Simulation summary

Crystal	Space group	Functional	Result
BaCu(SeO4)2	P-1	r²SCAN	elastic constant (C44) 25.2 GPa; elastic constant (C55) 33.4 GPa; elastic constant (C66) 34.2 GPa; elastic constant (C14) -14.1 GPa; elastic constant (C15) -5.9 GPa; elastic constant (C16) 6.1 GPa
BiCuW2O8	P-1	r²SCAN	elastic constant (C45) -14.1 GPa; elastic constant (C46) 0.1 GPa; elastic constant (C56) 8.8 GPa
Sc4SiAsTe2	P2/m	r²SCAN	elastic constant (C44) 58.7 GPa; elastic constant (C55) 58.3 GPa; elastic constant (C66) 50.8 GPa; elastic constant (C15) -14.6 GPa; elastic constant (C25) 14.9 GPa; elastic constant (C35) -0.1 GPa
ScPdIn2	I4/mmm	r²SCAN	elastic constant (C11) 120 GPa; elastic constant (C12) 51.6 GPa; elastic constant (C13) 77.1 GPa; elastic constant (C33) 107 GPa; elastic constant (C44) 41.3 GPa; elastic constant (C66) 25.3 GPa
Ag5In	P-62m	r²SCAN	elastic constant (C11) 142 GPa; elastic constant (C12) 88.6 GPa; elastic constant (C13) 65.5 GPa; elastic constant (C33) 155 GPa; elastic constant (C44) 20.1 GPa
FeAl6Si2	P-62m	r²SCAN	elastic constant (C11) 205 GPa; elastic constant (C12) 75.1 GPa; elastic constant (C13) 53.5 GPa; elastic constant (C33) 157 GPa; elastic constant (C44) 63.9 GPa
Li3Ni2SbO6	C2/m	r2SCAN+U	elastic constant (C46) -18.5 GPa
AgAlGeTe4	I-4	r2SCAN+rVV10	elastic constant (C11) 48.2 GPa; elastic constant (C12) 22.8 GPa; elastic constant (C13) 28.4 GPa; elastic constant (C33) 49.9 GPa; elastic constant (C44) 25.6 GPa; elastic constant (C66) 24.7 GPa
kingstonite (Rh3S4)	-	r²SCAN	elastic constant (C11) 286 GPa; elastic constant (C12) 81.7 GPa; elastic constant (C13) 104 GPa; elastic constant (C22) 279 GPa; elastic constant (C23) 111 GPa; elastic constant (C33) 273 GPa
La2MnIr2	Immm	r²SCAN	elastic constant (C11) 150 GPa; elastic constant (C12) 70.0 GPa; elastic constant (C13) 83.7 GPa; elastic constant (C22) 151 GPa; elastic constant (C23) 62.4 GPa; elastic constant (C33) 149 GPa
Bi3O5	C2/m	r²SCAN	elastic constant (C11) 141 GPa; elastic constant (C12) 16.7 GPa; elastic constant (C13) 38.7 GPa; elastic constant (C22) 153 GPa; elastic constant (C23) 23.8 GPa; elastic constant (C33) 163 GPa
Sr2Pt2Cd	Immm	r²SCAN	elastic constant (C44) 23.0 GPa; elastic constant (C55) 28.4 GPa; elastic constant (C66) 36.0 GPa